DFT results

The initial uptake of tricarbonyl(trimethylenemethane)ruthenium after the inhibitor aniline (100 Pa; a full layer wherever it stays) on bare Ru(0001) versus α-cristobalite SiO2(101) with 4.9 Si-H per nm² (precursor at 10 Pa) was studied in transition-state theory on optB88-vdW//r2SCAN+rVV10 (no better than guessing on published processes) (remark: r2SCAN+rVV10 missed its lab check on sticking probabilities; first steps on ideal surfaces, not a film's selectivity; this approach missed its lab check on selectivity; uptake on H-terminated cristobalite may be too high; uptake on Ru(0001) may be too high), where its log10 of the uptake rate on Ru(0001) over that on H-terminated cristobalite (150 °C) equals 18.9, its log10 of the uptake rate on Ru(0001) over that on H-terminated cristobalite (250 °C) equals 15.9 and its log10 of the uptake rate on Ru(0001) over that on H-terminated cristobalite (350 °C) equals 13.8.